r2SCANh run on CsRbLuGaO4 [I-4] (remark: without LO-TO splitting) finished: highest Γ-point phonon frequency = 774 1/cm
r2SCAN run on Cs3Li2ScF8 [P-3m1] (remark: without LO-TO splitting) finished: highest Γ-point phonon frequency = 609 1/cm